Simulation summary

We ran DFT (r2SCAN) on Mg6SSe2Te3 (Pm) ((100) biaxial strain, ε = -1.2%) and found that its ε_s is 7.1.